When a neutral Zn vacancy (Vac$_{\mathrm{Zn}}$) in ZnV$_{2}$N (space group R-3m) (vs. pure elements, 28 atoms/cell) is calculated with DFT-LDA (remark: doubtful: it includes the strain energy of another functional's geometry), the formation enthalpy is 2.22 eV.
We ran r2SCAN meta-GGA on a neutral Hf vacancy (V$_{\mathrm{Hf}}$) in a sheet of HfSeHBr (vs. pure elements, 36 atoms/cell) and found that its formation enthalpy is 7.91 eV.
We ran MACE-MPA-0 (machine-learned potential) on a neutral Al-on-Ti antisite (next to 3 Al, 3 Cu and 6 Ti) in Ti2CuAl3 (space group P3m1) (24-atom cell, from the pure elements) and found that its formation enthalpy is -0.51 eV.
We ran r2SCAN meta-GGA on the neutral O interstitial (O$_{\mathrm{i}}$) in PtTi (space group P4/mmm) (32-atom supercell, Ti-rich conditions) and found that its formation enthalpy is -2.95 eV.